Simulation summary

r2SCAN+rVV10 gives a shorted capacitor of polar (Pca21) Hf0.5Zr0.5O2 (001) between O-ended RuO2(100) electrodes (8 cation planes thick, ordered alloy, rutile RuO2 strained to fit the film, abrupt single-domain model, polarization counted from cubic fluorite, with 1/2 O added for each outermost cation at its top interface, polarized toward the top interface) (remark: not checked against measurements) an out-of-plane polarization P_z of the film's central structure, evaluated at zero field with cubic fluorite as the reference of 58.4 μC cm⁻², a mid-film electric displacement of 59.6 μC cm⁻², an out-of-plane strain at the film centre with respect to bulk constrained to the same in-plane lattice of -0.5 % and a mean out-of-plane polar cation–anion displacement δ_z in the bulk crystal of 0.29 Å.

r2SCAN+rVV10 gives a shorted capacitor of wurtzite AlN (0001) between Pd(001) electrodes (8 cation planes thick, fcc Pd strained to fit the film, abrupt single-domain model) (remark: not checked against measurements) a zero-field P_z of the mid-film structure (layered hexagonal reference) of 133.9 μC cm⁻², a mid-film electric displacement of 132.8 μC cm⁻², an out-of-plane strain at the film centre with respect to bulk constrained to the same in-plane lattice of -0.1 % and a mean out-of-plane polar cation–anion displacement δ_z in the bulk crystal of 0.59 Å.